Calculated properties

Formula  Space group  Theory  Calculated band gap [eV]
Ag4CrF7 (silver chromium fluoride)  No. 4  DFT (r2SCAN)  1.01
Cs2HfO3 (cesium hafnium oxide)  No. 62  r2SCAN+rVV10  3.34